Calculated properties

Ti2MnFe (space group P4/mmm) | RPBE | average DOS within approximately ±0.2 eV of the Fermi level: 0.602 states/eV per atom | average electron speed at the Fermi level: 3.927 10⁵ m/s | near-EF spin polarization: -54.40 % | largest atomic spin magnetic moment: 0.901 μ_B
tetragonal CdPbCl4 (space group #123) | PBE | minimum optical phonon frequency ω_min at the Γ point (imaginary modes negative): -81.58 1/cm
trigonal InCu (space group #156) | PBE | mass density: 7.796 g/cm3 | mean nearest-neighbour distance: 2.634 Å | cell length a: 3.172 Å | c-axis length: 8.719 Å | Cu-site bond length averaged over the 12 nearest neighbours: 2.903 Å
cubic LiC (space group #225) | WC | average DOS within approximately ±0.2 eV of the Fermi level: 0.558 states/eV per atom | average electron speed at the Fermi level: 5.529 10⁵ m/s